[MACE-MPA-0 (machine-learned potential)] SrV2MoO8 in C2/m, (010) plane strained biaxially by -1.5%: volume = 16 Å³ per atom
[HISS] YSi3 in Cmcm, at 2 gigapascals: volume = 18 Å³ per atom
[SevenNet-l3i5+D3(BJ) (machine-learned potential)] Zr2TiS4Se2 in P3m1, uniaxial strain ε = +2% along [11-20]: volume = 22 Å³ per atom
[PBEsol] Cd2HgS2Te in Cm, at 3 GPa: volume = 26 Å³ per atom
[SevenNet-l3i5 (machine-learned potential)] Sc6Zn6SnPb2 in C2/m: volume = 20 Å³ per atom
[r2SCAN] Cu2NbVO6 in R3, -3% uniaxial strain along [0001]: volume = 10 Å³ per atom
[EAM (force field)] Fe4CoAl2 in R-3m, at 2 gigapascals: volume = 12 Å³ per atom
[MACE-MPA-0 (machine-learned potential)] Rh2SiAs in Pmc21: volume = 15 Å³ per atom
[MACE-MPA-0 (machine-learned potential)] BaTiPb2O6 in P4mm: volume = 15 Å³ per atom
[PBEsol] full-Heusler Co2MnGa, (001) plane strained biaxially by +3.6%: volume = 12 Å³ per atom
[r2SCAN] CoPt3Ni2Si3 in Imm2, uniaxial strain ε = +0.5% along [001]: volume = 13 Å³ per atom
[r2SCAN+D3(BJ)] Zr4Te5S3 in Cm: volume = 28 Å³ per atom
[PET-OMat-S+D3(BJ) (machine-learned potential)] Zr2Sn2S5Se3 in P3m1: volume = 23 Å³ per atom
[WC] YAgCuIn in F-43m: volume = 19 Å³ per atom
[r2SCAN+D3(BJ)] TiMoS4 in P-6m2, +2% biaxial strain in the (0001) plane: volume = 19 Å³ per atom
[PBEsol] MnFe5CoGe in P2/m, (100) plane strained biaxially by +3%: volume = 12 Å³ per atom